According to PBEsol ΔSCF on r2SCAN+rVV10 geometries, a surface Hf atom (bonded to 5 O, and to Cl of the adsorbate; 0.9 Å below the adsorbate-free surface's top heavy atom; Hf-O 1.93 to 2.18 Å, Hf-adsorbate Cl 2.79 Å) beside reacted Si2Cl6 (split into Cl4Si2 (on O) and 2 × Cl (on Hf)) on bare monoclinic-phase HfO2 (001) substrate (adsorbate coverage of 0.95 per nm²) (remark: its lab check passed, but had no case like this; the surface is metastable, as it has a lower form; other products may be lower; less sure for a transition metal in a compound) has a Hf 4f7/2 core-level shift with respect to the substrate line of 0.17 eV.